First-principles data

According to r2SCANh, Cu8 Mo1 S8 Se4 Sn3 (Cm) has a calculated density of 5.13 g cm⁻³ and a decomposition energy (negative if stable) of 63 meV atom⁻¹.
According to r²SCAN, C4 O3 Ti8 (C2/m) has a calculated density of 5.03 g cm⁻³, a decomposition energy (negative if stable) of 39 meV atom⁻¹, an atomization energy per atom of 6.81 eV per atom and a total DOS at the Fermi energy of 0.42 per eV per atom.
Measurements on NdGaO3 (Pnma) find a density of 7.57 g/cm³ (orthorhombic, single crystal). According to r²SCAN, orthorhombic perovskite NdGaO3 has a calculated density of 7.52 g cm⁻³ and a decomposition energy (negative if stable) of 0 meV atom⁻¹.
According to r²SCAN, La1 O6 Sb1 Ti1 (P312) has a calculated density of 5.48 g cm⁻³, a decomposition energy (negative if stable) of 8 meV atom⁻¹ and an atomization energy per atom of 5.98 eV per atom.
At the r2SCAN+rVV10 level, Cd1 Mg2 Te5 Zn2 (C2) shows a calculated density of 4.92 g cm⁻³, a decomposition energy (negative if stable) of 12 meV atom⁻¹ and an atomization energy per atom of 2.80 eV per atom.
According to r²SCAN, N1 Pd2 Zr4 (Fd-3m) (non-spin-polarized) has a calculated density of 8.08 g cm⁻³, an atomization energy per atom of 6.12 eV per atom and a total DOS at the Fermi energy of 0.644 per eV per atom.
At the r²SCAN level, As1 Ni1 Sm1 (P-6m2) shows a calculated density of 8.26 g cm⁻³, a decomposition energy (negative if stable) of 45 meV atom⁻¹ and a total DOS at the Fermi energy of 0.55 per eV per atom.
In experiments on Sc2W3O12 (Pbcn), the density is 4440 kg/m³, or 4.44 g/cm³. At the r²SCAN level, orthorhombic Sc2W3O12 (non-spin-polarized) shows a calculated density of 4.43 g cm⁻³ and an atomization energy per atom of 6.68 eV per atom.
At the r2SCAN+rVV10 level, Au2 Cs1 Na6 (R-3m) shows a calculated density of 3.76 g cm⁻³, a decomposition energy (negative if stable) of 57 meV atom⁻¹, an atomization energy per atom of 1.79 eV per atom and a total DOS at the Fermi energy of 0.36 per eV per atom.
According to r²SCAN, CoGa4Al (I4/mcm) has a calculated density of 6.59 g cm⁻³, a decomposition energy (negative if stable) of 39 meV atom⁻¹, an atomization energy per atom of 3.42 eV per atom and a total DOS at the Fermi energy of 0.39 per eV per atom.
Experimentally, CaS (Fm-3m) has a density of 2.59 g/cm³ (oldhamite, calculated from X-ray cell) and a cohesive energy of 925 kJ/mol, or 4.79 eV per atom (heats of formation). According to r2SCAN+rVV10, oldhamite (CaS) has a calculated density of 2.62 g cm⁻³ and an atomization energy per atom of 5.13 eV per atom.
At the r²SCAN level, Ba24 O72 Pt3 Ti20 Zr1 (P3m1) shows a calculated density of 6.27 g cm⁻³, a decomposition energy (negative if stable) of 6 meV atom⁻¹ and an atomization energy per atom of 6.29 eV per atom.
According to r²SCAN, As4 Ba1 K5 Nb1 (Cc) has a calculated density of 3.16 g cm⁻³, a decomposition energy (negative if stable) of -45 meV atom⁻¹ and an atomization energy per atom of 3.01 eV per atom.
At the r²SCAN level, La5 Sn2 Te2 (Cmce) shows a calculated density of 6.58 g cm⁻³, a decomposition energy (negative if stable) of 38 meV atom⁻¹, an atomization energy per atom of 4.69 eV per atom and a total DOS at the Fermi energy of 0.75 per eV per atom.
At the r²SCAN level, Sc11Os4 (Fm-3m) shows a calculated density of 7.04 g cm⁻³, a decomposition energy (negative if stable) of -36 meV atom⁻¹, an atomization energy per atom of 5.51 eV per atom and a total DOS at the Fermi energy of 0.47 per eV per atom.
At the r2SCAN+rVV10 level, Mn2ZrSe6 (P-3m1) shows a calculated density of 5.53 g cm⁻³, a decomposition energy (negative if stable) of 27 meV atom⁻¹, an atomization energy per atom of 4.20 eV per atom and a total DOS at the Fermi energy of 0.21 per eV per atom.
At the r2SCAN+rVV10 level, Al1 In1 Sb2 (P-4m2) shows a calculated density of 5.03 g cm⁻³, a decomposition energy (negative if stable) of 8 meV atom⁻¹ and an atomization energy per atom of 3.19 eV per atom.
According to r²SCAN, Li1 Rb1 Te1 (P4/nmm) has a calculated density of 3.74 g cm⁻³, a decomposition energy (negative if stable) of -54 meV atom⁻¹ and an atomization energy per atom of 2.79 eV per atom.
When O2 Zr1 (monoclinic, P21/c) is measured, the cohesive energy is 7.562 eV per atom (0 K). When O2 Zr1 (phase not stated) is measured, the density is 6.1 g/cm³ (ceramic, approximate value). According to r²SCAN, O2 Zr1 (Pbcn) has a calculated density of 5.48 g cm⁻³, a decomposition energy (negative if stable) of 41 meV atom⁻¹ and an atomization energy per atom of 7.49 eV per atom.
At the r²SCAN level, Lu2Ir3Al (P63/mmc) shows a calculated density of 15.42 g cm⁻³, a decomposition energy (negative if stable) of -19 meV atom⁻¹, an atomization energy per atom of 6.64 eV per atom and a total DOS at the Fermi energy of 0.41 per eV per atom.
At the r²SCAN level, K1 La1 Na1 O5 Ta1 (P4/nmm) shows a calculated density of 5.51 g cm⁻³, a decomposition energy (negative if stable) of -22 meV atom⁻¹ and an atomization energy per atom of 6.11 eV per atom.
According to r²SCAN, Fe4Co3 (R-3m) has a calculated density of 8.33 g cm⁻³, a decomposition energy (negative if stable) of 89 meV atom⁻¹, an atomization energy per atom of 4.80 eV per atom and a total DOS at the Fermi energy of 0.47 per eV per atom.
According to r2SCAN+rVV10, Ba2 S2 Si1 Te2 (P-1) has a calculated density of 4.55 g cm⁻³ and an atomization energy per atom of 4.48 eV per atom.
According to r²SCAN, Ti4GeSi7C (I212121) (no spin) has a calculated density of 4.52 g cm⁻³, an atomization energy per atom of 5.13 eV per atom and a total DOS at the Fermi energy of 0.265 per eV per atom.